Simulation summary

formula, symmetry, functional, V/N [Å3/atom]
Ba₂AgSb, Fm-3m, PET-MAD-S 1.6+D3(BJ) (machine-learned potential), 35
TaTiSiC3, P3m1, HISS, 12
KC₄N₃, P-1, PBEsol, 19
GaAl₂P₂Sb, I-4m2, rSCAN, 23